Compound	Case	Method	Calculated Eg (direct) [eV]	experiment
HT-clinoenstatite magnesium metasilicate	+0.5% [100] uniaxial strain	HSE06@PBE	6.516	unstrained MgSiO3 (enstatite, Pbca): band gap 8.8 eV (300 K, normal-incidence specular reflectance)